{"compound": "4H-SiC", "space_group": "P63mc", "system": "Cl on C's site next to vanadium (V, which isn't a vacancy) on Si's site, on the quasi-cubic site of C and the quasi-cubic site of Si, net spin 3 μB at charge +1 and 2 μB at charge 0", "method": "HISS", "remark": "the spin is unsure; a lower electronic state was found; such values missed their lab check", "photoluminescence linewidth at 0 K for recombination of a valence-band hole with the defect in charge state 0 [eV]": 0.51}
{"compound": "baddeleyite-type hafnium dioxide", "system": "hafnium-site lanthanum paired with oxygen-site carbon, at the O site with 3 Hf neighbors (average distance 2.08 Å), spin moment 2 μB in the +1 charge state and 1 μB in the 0 charge state, with the 0 charge state in a metastable structure", "method": "DFT-r2SCAN", "remark": "it has rearranged away from the named sites; one charge is never the lowest (negative U); such values missed their lab check", "emission linewidth at 0 K for electron capture by the +1 charge state [eV]": 0.45}
{"compound": "beta-trisilicon tetranitride", "space_group": "P63/m, No. 176", "system": "silicon-site titanium paired with silicon-site carbon, total magnetic moment 1 μB for q = -1 and 0 μB for q = -2, metastable configuration at q = -1", "method": "DFT-r2SCAN", "remark": "the spin is unsure; such values missed their lab check", "emission linewidth at 0 K for electron capture by the -1 charge state [eV]": 0.57, "photoluminescence linewidth at 0 K for recombination of a valence-band hole with the defect in charge state -2 [eV]": 0.67}
{"compound": "c-elemental silicon", "system": "platinum at a substitutional site paired with germanium at a substitutional site, total magnetization (μB): 1 for q = +1, 0 for q = 0", "method": "DD-r2SCAN", "remark": "the spin is unsure; the pair isn't bound at some charges; such values missed their lab check", "photoluminescence linewidth at 0 K for recombination of a valence-band hole with the defect in charge state 0 [eV]": 0.10}